| Formula | Symmetry | System | Theory | Remark | Result |
|---|---|---|---|---|---|
| InGaZnO₄ with an amorphous structure | - | O atom (bonded to 1 In and 3 Zn; 2.83 Å from the defect) at an O vacancy holding one H (charge +1; as H on metal; the missing O was bonded to 3 In; nearest metals In at 2.0 Å, In at 2.1 Å, In at 2.3 Å, Zn at 3.1 Å and In at 3.1 Å) | r2SCAN | not checked against measurements; a learned potential made the glass; without the cell's charged background, about 0.2 eV higher per unit of positive charge; with the core hole its sign may differ | initial-state O 1s core-level binding energy shift relative to the O average in the defect-free film 0.14 eV; initial-state contribution to the O 1s binding energy shift, referenced to the same atom with no defect present -0.06 eV |
| indium-doped ZrO₂, antipolar orthorhombic phase (Pbca), 6.25% of cation sites doped, 1.56% of oxygen sites vacant as compensation | - | stress-free, one quasi-random Zr30In2O63 cell | r2SCAN | not checked against measurements | theoretical VBM–CBM gap (counting any defect levels) 3.88 eV |
| Ni-Al compound NiAl | Pm3̄m | suspended (110)-oriented film, 3.04 nm in thickness,, 15 atomic layers, with 8.6 F atoms/nm² adsorbed in an ordered layer on the top face | r2SCAN | not checked against measurements | energy of adsorption per fluorine atom from 1/2 F₂, negative when bound, neglecting zero-point vibrations -3.86 eV |
| a free-standing (011) film of 8 cation layers cut from monoclinic (P21/c) HfO2 | - | with 4 H2O taken up on each face per 37 Å² cell | r2SCAN+rVV10 | not checked against measurements | mean surface M–(μ_3-O) bond distance 2.08 Å; average Bader charge on surface O atoms bonded to 3 cations -1.30 e; average bond length of surface OH bonded to 1 metal atom 2.10 Å; average Bader charge of surface OH bonded to 1 cation -0.69 e; mean bond distance from surface OH to its 2 neighbouring cations 2.10 Å; mean net Bader charge of OH bridging 2 cations at the surface -0.67 e |
| densified non-crystalline SiO₂ | - | one triplet O2 molecule, at one cell's bottleneck, in a ring of 7 Si and 7 O atoms, centred 1.87 Å from the nearest atom of the undisturbed glass, closest contact O to O 2.36 Å | r2SCAN+rVV10 | the glass is a bond-switching model; the search can miss sites where the gas takes an electron or reacts | hop distance over the barrier 5.4 Å; largest shift in position of a glass atom from before to after the hop 0.3 Å; activation energy for that single hop out of the shallower well (coarser computational settings) 1.14 eV; single-hop migration barrier from the deeper site (coarser settings) 1.70 eV |
| gaseous IrMe | - | name: methyliridium | B2GP-PLYP-D3(BJ)//ωB97X-D3(BJ) | not checked against measurements; spin-contaminated | electron affinity (vertical) 0.98 eV; adiabatic electron affinity 1.03 eV; E(neutral) − E(anion) at the anion's equilibrium geometry 1.03 eV |
| short-circuited TiN(111)/Hf₀.₅Zr₀.₅O₂(001)/TiN(111) capacitor with a polar Pca2_1 film and Ti-terminated electrodes | - | 8 cation planes thick, ordered alloy, rock-salt TiN strained to fit the film, abrupt single-domain model, polarization counted from cubic fluorite | r2SCAN+rVV10 | not checked against measurements; the film became distorted at an interface | out-of-plane electric field E_film (negative if opposed to the polarization P) -1.9 MV/cm |
| bare ruthenium(0001) | - | reaction Hf(MeCp)2Me(OMe) → C14H19HfO* + H* (by C-H scission; Hf(MeCp)2Me(OMe) = methoxo(methyl)bis(methylcyclopentadienyl)hafnium) at a full inhibitor layer of 3-hexyne (bound by hexyne → C6H9* + ½ H2; 3.2 per nm²), less one molecule per cell,, 1.57 nm² cell, gas at 10 Pa | transition-state theory on r2SCAN+rVV10 | not checked against measurements; assumes that the H is carried off; with estimated vibrations | log10 of the net turnover frequency in s⁻¹ at 150 °C, neglecting competing reactions -5.1; log10 of the net turnover frequency in s⁻¹ at 250 °C, neglecting competing reactions -5.0; log10 of the net turnover frequency in s⁻¹ at 350 °C, neglecting competing reactions -4.8 |
| free-standing ZrO₂ slab (parent phase: polar orthorhombic Pca21, orientation: (001), cation layers: 7) | - | polar axis c, bare, faces named by its polarization as cut | LDA on r2SCAN+rVV10 geometries | not checked against measurements | relative energy of the parent bulk polymorph, referenced to bulk monoclinic P21/c 40.1 meV per cation |
| reaction Rh(C2H4)2(acac)(g) + 3 Zn(C2H5)2(g) → Rh(s) + 3 Zn(g) + 19/2 C2H4(g) + 2 CO(g) + 7/2 H2(g) | - | acac: acetylacetonate | RPBE//rev-vdW-DF2 | this method missed its lab check, putting depositions too far uphill | electronic reaction energy ΔEr 8.08 eV; ΔG at 200 °C with each gas at 1 bar -2.27 eV; ΔG at 300 °C with each gas at 1 bar -4.15 eV; ΔG at 400 °C with each gas at 1 bar -6.02 eV |
| the gas-phase reaction GeH3(NEtMe) → GeH3 + NEtMe | - | - | a collision-limit estimate on CCSD(T)//PBE0-D3(BJ) | not checked against measurements | log10 of the upper limit to the high-pressure-limit rate constant (s⁻¹) at 200 °C -14.2; log10 of the upper limit to the high-pressure-limit rate constant (s⁻¹) at 300 °C -8.5; log10 of the upper limit to the high-pressure-limit rate constant (s⁻¹) at 400 °C -4.5 |
| the reaction CCC* → C2* + C* on Mo(111) | - | - | r2SCAN+rVV10//rev-vdW-DF2 | the same calculation in rev-vdW-DF2 missed its lab check | energy barrier for the surface reaction from the adsorbed initial state 0.76 eV |
| OH-terminated amorphous Al₂O₃ (7.2 OH nm⁻²) | - | reaction MoCl5 → MoCl4* + Cl* at a full inhibitor layer of methanethiol (bound by MeSH + OH* → CH3S* + H2O; 4.5 per nm²), 1.11 nm² cell, gas at 10 Pa | transition-state theory on r2SCAN+rVV10 | not checked against measurements; from a constrained structure, not a true saddle; one patch of a glass that a learned potential made; the slab has a lower form; with estimated vibrations | log10 of the first-order pre-exponential factor for reaction of the adsorbed species in s⁻¹ at 400 °C 13.2; log k (base 10, k in s⁻¹) for the surface reaction from the adsorbed state at 400 °C -1.7 |
| the gas-phase protolysis ZrCl4 + H2O2 → Zr(OOH)Cl3 + HCl | - | - | transition-state theory with Eckart tunneling on ωB97M-V//ωB97X-D3(BJ) | this method missed its lab check on rates | log₁₀[k∞(100 °C)/(cm³ molec⁻¹ s⁻¹)] -14.1; log₁₀[k∞(200 °C)/(cm³ molec⁻¹ s⁻¹)] -14.1; log₁₀[k∞(300 °C)/(cm³ molec⁻¹ s⁻¹)] -14.0; log₁₀[k∞(400 °C)/(cm³ molec⁻¹ s⁻¹)] -13.9 |
| amorphous In-Zn oxide (In:Zn = 1:1) | - | In atom (bonded to 6 O at 2.07 to 2.31 Å) (the lower in coupling of 2 such), defect-free, quenched sample 2 | HSE06 on r2SCAN geometries | such values missed their lab check, which had only other elements; a learned potential made the glass; the sign means little, as η is near 1 | ¹¹⁵In C_Q -234 MHz |
| H-Si(100) surface (2×1, 1 H on each dimer atom) | - | etch step (*Si)2(*SiH)SiBr + H2O(g) → (*Si)2SiBr(OH) + *SiH2 (H2O breaking the Si-Si dimer bond), 1.18 nm² cell | HSE06-D3(BJ)//r2SCAN+rVV10 with a ωB97M-V cluster correction | r2SCAN+rVV10 missed its lab check on barriers | Ea (from the adsorbed state) 1.52 eV; relative TS energy (separated reactants = 0) 1.27 eV; Ea,rev 2.17 eV; effective barrier (largest energy rise from an earlier to a later state along the pathway) 1.52 eV |